Computed values

Task: estimate the PBEsol result for a CoPtNiAl(112̄0) slab (R3m) (d_slab = 5.4 Å).
Answer: DOS within ~0.2 eV of EF 1.114 states/eV per atom, spin polarisation in the vicinity of the Fermi level -65.27 % and largest local magnetic moment (spin contribution) 1.635 μ_B

Q: What does r2SCAN give for an In atom occupying an Au lattice site (11-fold site) in ZrAu₃Al₂ (P6₃/mmc) (1-in-18 replacement)?
A: The substitution energy E_sub is 1.22 eV.

Task: estimate the PBEsol result for a SrPdAgAs₂(100) slab (P4/nmm) (d_slab = 6.6 Å).
Answer: surface energy 0.95 J m-2

Q: What does GAM give for the (010) surface of ZnWO4 (P21/c) (4.7 Å film) (remark: doubtful: it includes the strain energy of another functional's geometry)?
A: The surface energy is 0.14 J m-2.

Task: estimate the PET-OMat-S (machine-learned potential) result for a neutral vacancy on the Cd sublattice (next to 2 S and 2 Te) in CdHgSTe (Pm) (24-atom cell, chemical potentials of the pure elements).
Answer: energy of formation 2.40 eV

Task: estimate the r2SCAN result for YAgPb₂S₄ (P2/m).
Answer: ΔHf -1.07 eV atom⁻¹

Task: estimate the MS2 result for In₃GaAs₂Sb₂ (Amm2).
Answer: average volume per atom 29.9 Å3/atom

Task: estimate the optB88-vdW result for ordered Ta₀.₈₇₅Nb₀.₁₂₅N (P6̄m2) (remark: doubtful: it includes the strain energy of another functional's geometry).
Answer: NbN–TaN mixing energy (P63/mmc endmembers as reference) -2.097 meV per atom

Q: What does HSE06 give for a bismuth oxyselenide(100) slab (C2/c) (d_slab = 12.4 Å)?
A: The calculated bandgap energy is 2.25 eV.

Q: What does HSE06 give for In₂Al₄PSb₅ (P1)?
A: The calculated widest DOS gap near the Fermi level EF is 1.083 eV and the calculated gap between the highest occupied and lowest unoccupied levels is 1.083 eV.

Q: What does HSE06 give for a neutral vacancy on the Cr sublattice in CrCo₂Zn₂ (I4/mmm) (25-atom cell, chemical potentials of the pure elements) (remark: doubtful: it includes the strain energy of another functional's geometry)?
A: The energy of formation is 1.14 eV.

Task: estimate the HSE06 result for a slab model of the (010) surface of Ba₅ZnIn₂ (approximately 7 Å thick, indexed in the unit cell of the ordered structure).
Answer: DOS within ~0.2 eV of EF 0.659 states/eV per atom

Task: estimate the HSE06 result for Sb substituting for Se in BeCu2SiSe4 (I-42m) (1 in 16).
Answer: calculated gap between the highest occupied and lowest unoccupied levels 0.000 eV

Q: What does PBEsol give for a neutral vacancy on the Ta sublattice in TaRh₂Ni (I4/mmm) (32-atom cell, chemical potentials of the pure elements)?
A: The energy of formation is 4.19 eV.

Task: estimate the r2SCAN+rVV10 result for a C atom occupying a N lattice site in cubic antiperovskite copper palladium nitride (1-in-8 replacement).
Answer: substitution energy E_sub 0.67 eV

Q: What does HSE06 give for the (110) surface of GaGe2Bi (I-42d) (8.5 Å film)?
A: The calculated bandgap energy is 0.00 eV.

Q: What does HSE06 give for a NiCuAl₃(112̄0) slab (R3m) (d_slab = 8.3 Å)?
A: The calculated bandgap energy is 0.00 eV.

Task: estimate the BEEF-vdW result for a Ba₂MgP₂(100) slab (Cmc2₁) (d_slab = 4.4 Å).
Answer: calculated bandgap energy 0.66 eV

Q: What does r2SCAN give for a neutral In vacancy (site 1 of 4) in In2AlAsSb2 (Pm) (24-atom cell, from the pure elements) (remark: doubtful)?
A: The energy of formation is 2.38 eV.

Q: What does HSE06 give for ScZrAl (I4mm)?
A: The DOS within ~0.4 eV of EF is 0.546 states/eV per atom.

Task: estimate the r2SCAN+SOC result for a neutral Hf-on-Ti antisite (site 1 of 3) in Ti₅Hf₂C₂N₅ (C2/m) (42-atom cell, chemical potentials of the pure elements) (remark: doubtful: it includes the strain energy of another functional's geometry).
Answer: energy of formation 0.04 eV

Q: What does HISS give for a (111) film of YbPb3 (about 8 Å thick, with Sn for the outermost Pb)?
A: The work function φ is 3.79 eV.

Q: What does r2SCAN give for a slab model of the (112̄0) surface of Ni₃GeSi (roughly 8 angstroms thick, using the ordered phase's crystallographic axes, outermost germanium atoms replaced by vanadium)?
A: The DOS within ~0.2 eV of EF is 0.646 states/eV per atom, the spin polarisation in the vicinity of the Fermi level is 13.68 % and the largest local magnetic moment (spin contribution) is 1.913 μ_B.

Q: What does HSE06 give for Cd substituting for Au (10-fold site) in PdAu6 (P4/mmm) (1 in 24)?
A: The DOS within ~0.4 eV of EF is 0.230 states/eV per atom.